- pristine (010) facet of Pnma NiSi (smallest lattice constant b), surface Si atom (bonded to 4 Ni and Si, and to C of the adsorbate; 0.2 Å above the adsorbate-free surface's top heavy atom) beside reacted AlMe2Cl (split into CH3AlCl (on Ni and Si) and CH3 (on Si)), adsorption density 0.89 nm⁻²: r²SCAN+rVV10 (remark: the thin slab distorts; the surface is metastable, as it has a lower form; other products may be lower) distance from Si to its nearest bonded Ni neighbour 2.28 angstrom, length of the longest silicon–nickel bond 2.47 angstrom, silicon–silicon bond length 2.49 angstrom, bond length between surface Si and adsorbate C 1.89 angstrom